Calculations on Cmcm TiSi2(010) on Cmc21 SrBi2Ta2O9(100) with r2SCAN+rVV10 (remark: this method failed a lab check: work of separation) yield a work of separation (WoS) of 2.66 J/m².
With DFT (r2SCAN), we obtain for TiNi on AlN(000-1) an interfacial energy of 1.91 J/m².
Calculations on the interface between crystalline Hf$_3$Au and a-ZrO$_2$ with DFT (r2SCAN) (remark: a learned potential made the glass; this method failed its lab check) yield a Φ$_m$,eff of 3.742 eV.
Calculations on the cubic MgAl$_2$O$_4$(110)/tetragonal AlGaAs$_2$(112) [zincblende (110)] heterojunction with r2SCAN+rVV10 with HSE06 band edges yield a valence band offset of MgAl$_2$O$_4$ with respect to AlGaAs$_2$ of -3.91 eV and a conduction band offset of MgAl$_2$O$_4$ with respect to AlGaAs$_2$ of 1.61 eV.
With r2SCAN+rVV10, we obtain for P-4m2 AlInP2(112) [zincblende (110)] on P-4m2 InGaP2(100) [zincblende (110)], fit 4 an interfacial separation energy per unit area of 1.94 J/m², a closest approach of atoms across the junction of 2.37 angstrom and an interfacial dipole of -0.22 eV.
Calculations on the Ge/Si$_{0.25}$Ge$_{0.75}$(001) heterojunction with an interfacial Ge or Si atom replaced by S (1.59 x 10^14 cm^-2) with DFT (r2SCAN) (remark: the alloy is an ordered stand-in) yield a segregation energy from bulk Si$_{0.25}$Ge$_{0.75}$ of -0.01 eV, an E(impurity at interface) − E(impurity in bulk Ge) of -0.18 eV and an energy of transfer from bulk Si$_{0.25}$Ge$_{0.75}$ to bulk germanium of 0.17 eV.
Calculations on the trigonal SrMg$_2$Sb$_2$(0001)/rhombohedral RbTmS$_2$(0001) heterojunction with r2SCAN+rVV10 with HSE06 band edges (remark: 4f levels left out) yield a valence band offset of SrMg$_2$Sb$_2$ with respect to RbTmS$_2$ of -0.93 eV and a conduction band offset of SrMg$_2$Sb$_2$ with respect to RbTmS$_2$ of -2.82 eV.
With r2SCAN with HSE06 band edges, we obtain for Fe$_2$P on a 3C-SiC(001) substrate (remark: this method failed its lab check) a barrier height Φ$_{Bn}$ of 0.47 eV and a barrier height Φ$_{Bp}$ of 1.75 eV.
Calculations on triclinic Te$_3$SeO$_8$(001) deposited on tetragonal InGaAs$_2$(100) [zincblende (110)] with r2SCAN+rVV10 yield a work of separation (WoS) of 0.21 J/m², a d$_{min}$ (film–substrate) of 2.42 angstrom and an interfacial dipole of -0.47 eV.
Calculations on Pbca HfO2(011) on P-6m2 WC(11-20) with r2SCAN+rVV10 (remark: this method missed its lab check) yield an out-of-plane electronic dielectric constant of the film of 4.80.
Calculations on Pbca ZnSb(010) on P-43m Cu3TaTe4(110) with r2SCAN+rVV10 yield a work of separation (WoS) of 0.71 J/m², a d$_{min}$ (film–substrate) of 2.49 angstrom and an interfacial dipole of 0.33 eV.
Calculations on rhombohedral B$_6$P(10$\bar{1}$1) deposited on rhombohedral GeTe(11$\bar{2}$0) with r2SCAN+rVV10 yield a work of separation (WoS) of 2.10 J/m², a d$_{min}$ (film–substrate) of 2.15 angstrom and an interfacial dipole of 0.77 eV.
With r2SCAN+rVV10 with HSE06 band edges, we obtain for monolayer arsenene on TiN(100) (remark: this method failed a lab check: a barrier's change between two contacts, against spectra) a barrier height Φ$_{Bn}$ of 0.196 eV and a barrier height Φ$_{Bp}$ of 1.909 eV.
Calculations on Pd$_5$In$_3$ on a ZnO(0001) substrate with DFT (r2SCAN) yield an interfacial energy of 0.92 J/m².
Calculations on the interface between a-Si$_{0.8}$Zr$_{0.2}$O$_2$ and monolayer WS$_2$ with DFT (r2SCAN) (remark: a learned potential made the glass; this method failed its lab check) yield a mass density of the insulator of 2.627 g cm⁻³ and an insulator's high-frequency relative permittivity ε$_∞$ of 2.398.
With r2SCAN+rVV10 with HSE06 band edges, we obtain for the orthorhombic Na$_3$AgO$_2$(110)/cubic CdS(110) heterojunction a valence band offset of Na$_3$AgO$_2$ with respect to CdS of 1.03 eV and a conduction band offset of Na$_3$AgO$_2$ with respect to CdS of 1.21 eV.
With r2SCAN with HSE06's opening, we obtain for amorphous SiO2/largely crystalline HfO2 with an oxide layer of 50% Al and 50% Ge (remark: a learned potential made the glass) a calculated slab bandgap of 4.803 eV.
Calculations on the orthorhombic NiGe(101)/TiO$_2$(101) (I4$_1$/amd) interface with r2SCAN+rVV10 with HSE06 band edges (remark: this method failed a lab check: a barrier's change between two metals on one substrate) yield a barrier height Φ$_{Bn}$ of 0.23 eV and a barrier height Φ$_{Bp}$ of 3.36 eV.
Calculations on bcc Li(110) deposited on fluorite CaF$_2$(111) with r2SCAN+rVV10 yield a d$_{min}$ (film–substrate) of 1.91 angstrom and an interfacial dipole of 1.64 eV.
Calculations on P63mc Al4SiC4(10-10) on R3m MoS2(0001) with r2SCAN+rVV10 yield a work of separation (WoS) of 0.94 J/m², a d$_{min}$ (film–substrate) of 1.78 angstrom and an interfacial dipole of -0.92 eV.
With HSE06 + spin-orbit coupling, we obtain for the In$_{0.0625}$Al$_{0.375}$Ga$_{0.5625}$N/Al$_{0.6875}$Ga$_{0.3125}$N heterojunction, strained to GaN (0001) (remark: this method failed a lab check: barrier for holes) a valence band offset of In$_{0.0625}$Al$_{0.375}$Ga$_{0.5625}$N with respect to Al$_{0.6875}$Ga$_{0.3125}$N of 0.208 eV.
With DFT (r2SCAN), we obtain for substitutional C at the Ag(111)/Si(111) interface, on the Si site (1.95 x 10^14 cm^-2) (remark: an idealized interface; this method failed its lab check) a Schottky barrier height for electrons, φ$_{Bn}$ of 0.58 eV and a hole Schottky barrier height of 0.20 eV.
Calculations on the monoclinic ZnSiO$_3$(110)/cubic AlP(110) heterojunction with r2SCAN+rVV10 with HSE06 band edges yield a valence band offset of ZnSiO$_3$ with respect to AlP of -2.44 eV and a conduction band offset of ZnSiO$_3$ with respect to AlP of 0.84 eV.
Calculations on R-3m PdCoO2(0001) on P63/mmc GaSe(0001) with r2SCAN+rVV10 yield a d$_{min}$ (film–substrate) of 2.37 angstrom and an interfacial dipole of 0.02 eV.